Computed values

Formula & Space group & Theory & Remark & Result \\
\hline
zincblende RuC & - & G0W0 with the Wannier-Mott model (from r2SCAN) & estimated for the indirect exciton, with the direct one at 1.13 eV, and with the binding by the Wannier-Mott model & calculated optical band gap (G0W0-BSE) 0.77 eV \\
TiVMoB$_6$(10$\bar{1}$3) surface & #183 & r2SCAN & - & surface energy 2.02 J/m^2 \\